First-principles data

ordered Ba0.25Ca0.75MgSbH (I4mm) was studied in mBJ, where its hole mass (harmonic mean over directions) equals 0.550 m_e.
Within SevenNet-l3i5+D3(BJ) (machine-learned potential), Cl3F3SiSn (C2/m) is found to have a formation energy of -1.67 eV per atom.
Within HISS+SOC, GaSiSnY (P4/mmm) (in the unit cell of YGaSiGe) is found to have a theoretical band gap of 0.00 eV.
FeGeMnRh (F-43m) (biaxially strained by -1.6% in the (111) plane) was studied in PBEsol+DMFT, where its largest lasting moment of a d shell in the paramagnet equals 3.401 μB and its largest instantaneous moment of a d shell equals 3.590 μB.